DFT results

near-interface H interstitial in SiO2/Si(110), 1.3 Å into the amorphous SiO2 from interface 1, bonded to 2 Si at charge +1, bonded to 1 Si at charge -1 by HISS (remark: one site in one model; a metastable level in HSE06; its rebonding leaves an atom further out short of a bond; its depth differs with its charge; the same calculation in HSE06 missed its lab check) → transition level above valence band of Si (+1/0) 1.19 eV
Si vacancy near the interface in a HfO2/SiO2/Si(110) stack, 0.6 Å into the Si from interface 4, the lower (110) face of Si against SiO2, at a site bonded to 1 O + 3 Si by HISS (remark: one site in one model; one charge is only metastable; the defect moves or rebonds away from this site; includes a wider rearrangement of the stack; the same calculation in HSE06 missed its lab check) → transition level above valence band of Si (0/-1) 2.16 eV
interstitial H near the interface of HfO2 on Si(001), 0.1 Å into the amorphous HfO2 from interface 2, the lower (001) face of Si against HfO2, bonded to 2 Si at charge +1, bonded to 1 Si at charge -1 by HISS (remark: one site in one model; the same calculation in HSE06 missed its lab check) → transition level above valence band of Si (+1/-1) 0.65 eV
O vacancy close to the Si(001)/Si2N2O interface, 1.8 Å into the amorphous Si2N2O from interface 2, at a site bonded to 2 Si by TASK (remark: one site in one model; the defect moves or rebonds away from this site; its rebonding leaves an atom further out short of a bond; the same calculation in HSE06 missed its lab check) → transition level above valence band of Si (+1/0) 0.51 eV
an N vacancy near the interface of Si3N4 on Si(111), 3.6 Å into the amorphous Si3N4 from interface 2, at a site bonded to 3 Si by r2SCAN (remark: one site in one model; one charge is only metastable; includes a wider rearrangement of the stack; the carrier is trapped on other atoms nearby; its rebonding leaves an atom further out short of a bond; not converged with the cell's size; the same calculation in HSE06 missed its lab check) → transition level above valence band of Si (+1/0) 1.05 eV
Si4O5N2/Si(001), Si dangling bond (backed by three Si, a centre of the Pb family) with B in place of the Si near the interface, 0.9 Å into the Si from interface 1 by HSE06 (remark: one site in one model; this method missed its lab check) → transition level above valence band of Si (0/-1) 0.75 eV
O vacancy near the interface of Hf0.5Zr0.5O2 on SiO2 on Si(001), 2.6 Å into the amorphous SiO2 from interface 4, the lower (001) face of Si against SiO2, at a site bonded to 2 Si by TASK (remark: one site in one model; one charge is only metastable; includes a wider rearrangement of the stack; not converged with the cell's size; the same calculation in HSE06 missed its lab check) → transition level above valence band of Si (+1/0) -0.58 eV
near-interface O interstitial in Al2O3/Si(001), 0.6 Å into the Si from interface 2, the lower (001) face of Si against Al2O3, bonded to 2 Si at charge 0, bonded to 2 Al at charge -2 by r2SCAN (remark: one site in one model; a metastable level in HSE06; not converged with the cell's size; its depth differs with its charge; the same calculation in HSE06 missed its lab check) → transition level above valence band of Si (-1/-2) 0.40 eV